DFT-r2SCAN gives rhombohedral vanadium(II) oxide (space group R-3, rhombohedral) a density of 5.40 g/cm³ and a cohesive energy of 6.00 eV/atom. As measured, VO (Fm-3m) has a density of 5.92 g/cm³ (crystal contains vacancies, below X-ray density, mass and volume). As measured, VO (cubic, Fm-3m) has a cohesive energy of 6.1555 eV per atom (0 K).

r²SCAN+D4 predicts that hexagonal yttrium trichloride (space group P63/m, hexagonal) has a theoretical least direct gap of 4.53 eV.

DFT-PBE gives K4Fe4O7Cl2 (space group P-3) a formation energy of -1.53 eV/atom.

DFT-HSE06 gives cubic potassium trifluoroberyllate (space group Pm-3m, cubic) a theoretical least direct gap of 10.76 eV.

DFT-r2SCAN gives tetragonal LaCoSi (space group P4/nmm, tetragonal) (remark: the magnetic order is undecided) a largest atomic moment of 0.83 μB, a magnetisation of 0.00 T, a size of the spin polarisation at Fermi level of 0.0 % and a lead of parallel spins over the best other order of -4 meV per magnetic atom.

DFT-r2SCAN gives monoclinic CsNa2Li(N3)4 (space group C2, monoclinic) a density of 2.31 g/cm³ and a cohesive energy of 3.96 eV/atom.

PBE linear response, mean field predicts that tetragonal K2MnP (space group P4/nmm, tetragonal) (transition: Néel) has a mean-field Néel temperature by linear response of 917 K.

DFT-r2SCAN gives hexagonal HfCoSn (space group P-62m, hexagonal) a net magnetic moment of 0.00 μB/atom.